We ran r²SCAN on cleavage through a sheet of As on Si sites in the (111) plane of CoSi2 in Fm-3m (fluorite (C1) structure, 2.05 As atoms/nm², i.e. 1 per 4 primitive cells of the cleavage plane, no net charge in the cell, fracture between atomic planes separated by 1.53 Å, both surfaces terminated by Si) (remark: not checked against measurements) and found that its change in the rigid work of separation per As atom (from the pure crystal's) is -1.41 eV, its peak traction (in rigid separation) is 27.4 GPa and its relative change in the peak traction (from the pure crystal's) is -10.7 %.